Computed values

We ran PBE on Sc2InAl2N5 (R-3m, no. 166) and found that its calculated maximum gap around the Fermi energy is 1.460 eV and its calculated HOMO-LUMO gap is 1.460 eV. When InAlN2 (11-20) (P3m1, no. 156) (9.9 Å film) is calculated with PBEsol, the electron affinity (EA) is 4.3 eV. We ran HSE06 on neutral Vac_Te (site 2 of 6) in a sheet of ScBiSb2Te6 (20-atom cell) and found that its calculated maximum gap around the Fermi energy is 0.406 eV and its calculated HOMO-LUMO gap is 0.406 eV. We ran r2SCAN on BaCdPF (100) (P4/nmm, no. 129) (8.7 Å film) and found that its mean nearest-neighbor separation is 2.568 Å, its film thickness (nucleus to nucleus) is 6.504 Å and its closest atom–atom distance is 2.503 Å.